First-principles data

formula & space group & method & result \\
\hline
Al$_{2}$GeS$_{4}$ & P-3m1 & r2SCAN+rVV10 & conduction-band effective mass 0.48 m_e \\
NbMgNaO$_{4}$ & P3 & DFT-r2SCAN & atomic volume 12 Å^3/atom \\
MnMgGe & P4/nmm & DFT-HSE06 & calculated energy gap 0.0 eV \\
CsBrF$_{6}$ & R-3 & DFT-HSE06 & calculated E$_{g}$^dir 5.26 eV \\